Calculated properties

1. trigonal Sn<sub>2</sub>NiF<sub>6</sub> (10-10) (P-3), 10.1 Å thin film: PBEsol+DMFT highest long-lived on-site d-electron moment in the paramagnetic (PM) phase 1.938 μB, largest equal-time local magnetic moment of any d shell 1.954 μB